Calculated properties

Crystal  Space group  System  Method  Static permittivity, as AMSET was given it  Polar phonon's effective energy [meV]
rhombohedral ZrSnO3  R-3  -  phonons at Γ and the response to a field (r2SCAN)  14.8  71
monoclinic Hg2Zn2TeS3  C2  -  phonons at Γ and the response to a field (r2SCAN+rVV10)  15.2  20
Na2Ga2GeS6  Fdd2  -  phonons at Γ and the response to a field (r2SCAN+rVV10)  8.3  28
Cu2AlBSe4  I-4  -  phonons at Γ and the response to a field (r2SCAN)  9.5  42
Ge3TeSe2  P3m1  -  phonons at Γ and the response to a field (r2SCAN+rVV10)  76.5  22
tetragonal CuCd2AlS4  I-4  -  phonons at Γ and the response to a field (r2SCAN)  8.9  35
CsKTe  P4/nmm  -  phonons at Γ and the response to a field (r2SCAN+rVV10)  7.4  12
antifluorite Be2C  -  -  phonons at Γ and the response to a field (r2SCAN+rVV10)  14.4  119
tetragonal MgAs2  I4122  -  phonons at Γ and the response to a field (r2SCAN)  12.9  24
orthorhombic InS  Pnnm  -  phonons at Γ and the response to a field (r2SCAN+rVV10)  15.4  33
orthorhombic Na2PtO2  Immm  -  phonons at Γ and the response to a field (r2SCAN)  8.1  41
trigonal Ga4Sb2S9  P-3c1  -  phonons at Γ and the response to a field (r2SCAN)  47.0  31
chalcopyrite LiInTe2  I-42d  -  phonons at Γ and the response to a field (r2SCAN+rVV10)  9.1  21
orthorhombic K2Pd3Se4  Fddd  -  phonons at Γ and the response to a field (r2SCAN+rVV10)  11.4  14
orthorhombic LaRhSe3  Pnma  -  phonons at Γ and the response to a field (r2SCAN+rVV10)  27.1  17
rhombohedral GeSiO3  R-3  -  phonons at Γ and the response to a field (r2SCAN+rVV10)  9.1  83
monoclinic Zn3Te2Se  Cc  -  phonons at Γ and the response to a field (r2SCAN+rVV10)  10.1  27
monoclinic BiIn3S6  P21/m  -  phonons at Γ and the response to a field (r2SCAN+rVV10)  43.4  23
antifluorite Sr2Si  -  temperature: 900, bands: hse06, carriers: electrons, doping: 19  phonons at Γ and the response to a field (r2SCAN)  16.1  30
antiperovskite Sr3SbN  Pm-3m  -  phonons at Γ and the response to a field (r2SCAN+rVV10)  27.4  32
monoclinic Cd2Sn2SbP3  C2  -  phonons at Γ and the response to a field (r2SCAN+rVV10)  15.1  34
double perovskite La2MgPtO6  -  -  phonons at Γ and the response to a field (r2SCAN)  18.9  50
monoclinic La2Mo3O12  C2/c  -  phonons at Γ and the response to a field (r2SCAN+U)  12.1  47
orthorhombic CsLaZnTe3  Cmcm  -  phonons at Γ and the response to a field (r2SCAN+rVV10)  11.1  16